First-principles data

1. NbGeAs in #107: DFT-HSE06 calculated band gap E$_{g}$ 0.00 eV